First-principles data

Formula & Symmetry & Case & Functional & Remark & Result \\
\hline
cubic diamond (carbon) & - & complex of a substitutional B atom and a substitutional Sn atom, charge +1, C3v symmetry, atom: the defect's B, with 3 C and 1 Sn as neighbours & PBEsol at r²SCAN's lattice & - & largest wavenumber from the one-atom partial Hessian (rest of the lattice frozen) 991 cm^-1 \\
4H-silicon carbide & - & complex of substitutional F on the C site and substitutional vanadium on the Si site, 4H polytype, charge -1, Cs symmetry, atom: the defect's F, with 1 Si and 1 V as neighbours & r2SCAN & - & largest wavenumber from the one-atom partial Hessian (rest of the lattice frozen) 729 cm^-1; single-atom vibrational frequency along the axis of intermediate stiffness with all other atoms frozen 252 cm^-1; lowest principal Einstein frequency of the atom with the rest of the lattice held fixed 175 cm^-1 \\
bixbyite indium(III) oxide & - & complex of substitutional N on the O site and substitutional N on the O site, charge +1, C2 symmetry, atom: the other of the defect's two N, with 1 N, 3 In and 1 O as neighbours & r2SCAN & - & largest wavenumber from the one-atom partial Hessian (rest of the lattice frozen) 734 cm^-1; single-atom vibrational frequency along the axis of intermediate stiffness with all other atoms frozen 437 cm^-1; lowest principal Einstein frequency of the atom with the rest of the lattice held fixed 432 cm^-1 \\
2H-tungsten diselenide & - & complex of the Se vacancy and H at an interstitial site, 2H polytype, at the measured lattice, charge 0, Cs symmetry, atom: the defect's H, with 2 W as neighbours & r2SCAN & - & largest wavenumber from the one-atom partial Hessian (rest of the lattice frozen) 1196 cm^-1; single-atom vibrational frequency along the axis of intermediate stiffness with all other atoms frozen 1166 cm^-1; lowest principal Einstein frequency of the atom with the rest of the lattice held fixed 422 cm^-1 \\
zircon-type hafnium silicate & - & complex of substitutional P on the Si site and the Si vacancy, charge 0, C1 symmetry, atom: the defect's O, with 1 O and 2 Hf as neighbours & r2SCAN & - & largest wavenumber from the one-atom partial Hessian (rest of the lattice frozen) 853 cm^-1; single-atom vibrational frequency along the axis of intermediate stiffness with all other atoms frozen 501 cm^-1; lowest principal Einstein frequency of the atom with the rest of the lattice held fixed 264 cm^-1 \\
zinc-blende GaP & F-43m & Mg on Ga's site next to N on P's site, charge -1, C3v symmetry, atom: the defect's Mg, with 1 N and 3 P as neighbours & r2SCAN & - & largest wavenumber from the one-atom partial Hessian (rest of the lattice frozen) 320 cm^-1; single-atom vibrational frequency along the axis of intermediate stiffness with all other atoms frozen 277 cm^-1; lowest principal Einstein frequency of the atom with the rest of the lattice held fixed 277 cm^-1 \\
ordered Hf$_{0.5}$Zr$_{0.5}$O$_2$ & Pc & complex of substitutional C on the O site and substitutional Sr on the Hf site, polar orthorhombic phase, Hf and Zr in alternate (001) planes, charge 0, at a 3-fold site of O, C1 symmetry, atom: the defect's C, with 2 O and 2 Zr as neighbours & r2SCAN & the structure may be metastable in r2SCAN & largest wavenumber from the one-atom partial Hessian (rest of the lattice frozen) 869 cm^-1; single-atom vibrational frequency along the axis of intermediate stiffness with all other atoms frozen 586 cm^-1; lowest principal Einstein frequency of the atom with the rest of the lattice held fixed 529 cm^-1 \\
h-boron nitride & - & complex of substitutional C on the N site and substitutional Mg on the B site, at the measured lattice, charge 0, C1 symmetry, atom: the defect's C, with 2 B and 1 Mg as neighbours & r2SCAN & - & largest wavenumber from the one-atom partial Hessian (rest of the lattice frozen) 1116 cm^-1; single-atom vibrational frequency along the axis of intermediate stiffness with all other atoms frozen 627 cm^-1; lowest principal Einstein frequency of the atom with the rest of the lattice held fixed 312 cm^-1 \\